## V3CoNi2Si3 in #156
r²SCAN+rVV10 results
formation energy: -0.1 eV/atom

## HfPt2NiSi4 in #6, Al substituting for Si (Al_{Si}) (next to 2 Ni), substituted fraction x = 1/16
hybrid DFT (HSE06) results
density of states within about 0.4 eV of the Fermi level: 0.258 states/eV per atom